| compound | case | theory | remark | result |
|---|---|---|---|---|
| SiO₂(0001) (α-quartz, 9.7 geminal SiOH/nm²) | etch step (*O)2SiF2 + Cl2(g) → (*O)SiClF2 + *OCl (Cl2 breaking the Si-O back bond), 1.44 nm² supercell | RPBE//r2SCAN+rVV10 | r2SCAN+rVV10 missed its lab check on barriers; a lower path may exist | activation energy from the adsorbed state 2.96 eV; barrier height relative to the separated reactants 3.01 eV; overall activation barrier ΔE‡ (largest uphill difference between any state and a subsequent one) 3.01 eV |
| otherwise H-covered Si(001)-(2×1) with SB steps (rebonded) | reaction Ge2H6(g) → GeH3* + GeH3* (dissociative adsorption) at two neighbouring rebonded atoms at a step's foot (bare Si and bare Si), surface cell area 4.73 nm² | r2SCAN+rVV10 | this method missed its lab check on barriers | activation energy from the adsorbed state 0.41 eV; transition state energy with respect to the isolated reactants -0.01 eV; E_a,overall (largest energy increase from any state to a later one) 0.41 eV |